Simulation summary

Formula, Space group, Theory, Result
BiHg4S2Cl5, "P2_1, No. 4", r2SCAN+rVV10, formation energy per atom -0.8 eV atom⁻¹
Nd2GdAuO6, "P-1, No. 2", r2SCAN shifted to the HSE06 gap, RI at 589 nm (vibration direction 37° from a) 2.02; principal refractive index at 589 nm (axis inclined 30° to c) 2.22; RI at 589 nm (vibration direction 21° from b) 2.29
TaMoMn4, "F-43m, No. 216", r2SCAN, density of states at the Fermi level with spin-orbit coupling 0.97 per eV per atom
ScTaAl, "P4/nmm, No. 129", r2SCAN, principal component of the electric field gradient at the scandium site -2.48 ×10²¹ V/m²; η of the EFG at Sc 0.00; magnitude of CQ(Sc) 13.2 MHz; Sc NQR frequency ν_NQR (highest line) 2.83 MHz; principal component of the electric field gradient at the tantalum site -2.87 ×10²¹ V/m²; η of the EFG at Ta 0.00